Calculated properties

When lanthanum on the yttrium site in YMnCrSi2 (space group No. 119) (1 out of 5) is calculated with HSE, the near-Fermi-level density of states (DOS, window half-width ≈ 0.4 eV) is 0.256 states/eV per atom, the spin polarization near E_F is 20.78 %, the cell spin magnetic moment is 1.129 μ_B and the highest spin moment of any atom is 4.055 μ_B. When a neutral missing niobium atom in CaTiNbIr2 (space group No. 119) (25-atom supercell) is calculated with r2SCAN+SOC, the near-Fermi-level density of states (DOS, window half-width ≈ 0.4 eV) is 0.658 states/eV per atom. We ran GGA-PBEsol on NiPd2Cd4 (space group No. 139) and found that its near-Fermi-level density of states (DOS, window half-width ≈ 0.4 eV) is 0.384 states/eV per atom. We ran r2SCAN-L on a neutral missing strontium atom in Sr2Ir4SnSb3 (space group No. 115) (30-atom supercell) and found that its near-Fermi-level density of states (DOS, window half-width ≈ 0.4 eV) is 0.574 states/eV per atom. When neutral gold on the nickel site in HfNi4Au (space group No. 216) (24-atom supercell) is calculated with GGA-PBEsol, the near-Fermi-level density of states (DOS, window half-width ≈ 0.4 eV) is 0.671 states/eV per atom. When silicon on the gallium site in TaPt9Ga2 (space group No. 123) (1 out of 8) is calculated with HSE, the near-Fermi-level density of states (DOS, window half-width ≈ 0.4 eV) is 0.314 states/eV per atom. We ran OFR2 on Hf3NbN4 (space group No. 15) and found that its near-Fermi-level density of states (DOS, window half-width ≈ 0.4 eV) is 0.305 states/eV per atom. When neutral palladium on the tellurium site in PdCr2Te4 (space group No. 141) (28-atom supercell) is calculated with LDA, the near-Fermi-level density of states (DOS, window half-width ≈ 0.4 eV) is 0.698 states/eV per atom, the spin polarization near E_F is 24.74 %, the cell spin magnetic moment is 21.59 μ_B and the highest spin moment of any atom is 2.909 μ_B. When aluminum on the germanium site (site 2 of 3) in ScGe2 (scandium digermanide) (space group No. 15) (1 out of 32) is calculated with HISS, the near-Fermi-level density of states (DOS, window half-width ≈ 0.4 eV) is 0.307 states/eV per atom. We ran HISS on Sc3Zn2Ga (space group P4/mmm) and found that its near-Fermi-level density of states (DOS, window half-width ≈ 0.4 eV) is 0.454 states/eV per atom. When indium on the gallium site in Fe5Ga (space group No. 12) (1 out of 4) is calculated with GGA-PBEsol, the near-Fermi-level density of states (DOS, window half-width ≈ 0.4 eV) is 0.887 states/eV per atom, the spin polarization near E_F is -16.82 %, the cell spin magnetic moment is 43.56 μ_B and the highest spin moment of any atom is 2.376 μ_B. We ran r2SCAN-L on nitrogen on the carbon site in Hf2ZrC2 (space group No. 166) (1 out of 14) and found that its near-Fermi-level density of states (DOS, window half-width ≈ 0.4 eV) is 0.485 states/eV per atom.